Simulation summary

## indium gallium zinc oxide InGaZnO4 (#10), defect pair of a Si atom occupying a Ga lattice site and F in an interstitial position (Si_Ga–F_i), Ga and Zn ordered in rows, charge +1, spin 1/2, about C1 symmetry, nucleus: O with 1 Ga at 1.87 Å and 2 Zn at 1.96 to 2.05 Å, 2.25 Å from the atom with the most spin
hybrid DFT (HSE06) results
remark: a lower, rearranged state exists
p-orbital spin population in the atom's PAW sphere: 0.281 electrons